Calculated properties

Crystal & Space group & Method & γ$_{surf}$ [J/m2] \\
\hline
κ-Co$_3$AlC(111) & Pm$\bar{3}$m, No. 221 & r²SCAN & 2.39 \\